| compound | method | remark | result |
|---|---|---|---|
| reaction of Ti(OH)<sub>2</sub>F<sub>2</sub> with H<sub>2</sub>O to form Ti(OH)<sub>3</sub>F and HF in the gas phase | PW6B95-D3(BJ)//ωB97X-D3(BJ) | the same calculation in ωB97M-V missed its lab check on transition metals' reaction enthalpies | reaction enthalpy at 298 K 45.8 kJ/mol |
| the gas-phase ligand exchange AlHCl2 + AlH3 → AlH2Cl + AlH2Cl | ωB97M-V//ωB97X-D3(BJ) | not checked against measurements | reaction enthalpy at 298 K -6.4 kJ/mol; Gibbs energy of reaction at 100 °C and 1 bar -10.3 kJ/mol; Gibbs energy of reaction at 200 °C and 1 bar -11.3 kJ/mol; Gibbs energy of reaction at 300 °C and 1 bar -12.4 kJ/mol; Gibbs energy of reaction at 400 °C and 1 bar -13.5 kJ/mol |